pyrite-type tin dioxide was studied in DFT (r2SCAN), where its Wulff-averaged surface energy equals 1.37 J/m², its Wulff area ratio A_{hkl}/A_total for the dominant form equals 63 %, its flatness of the equilibrium crystal shape equals 1, its elongation of the Wulff polyhedron equals 1, its equilibrium morphology sphericity equals 0.94 and its 5 nm particle formation energy equals -1.644 eV/atom.